First-principles data

At the HSE (33% exact exchange) defect and phase energies in mass action level, ZnSe grown in a hydrogen ambient (10^−1 bar, 1000 °C, anion share 1) with Na at a doping level of 10^20.7 cm⁻³ and given a post-growth anneal at 500 °C shows a supersaturation of 0.795 eV.
According to HSE (33% exact exchange) defect energies with mass action, a crystal of CuGaS2 grown at anion share 1, copper share 1 and a temperature of 950 °C, with zinc doping of 10^20 per cm³ has a supersaturation of -0.159 eV.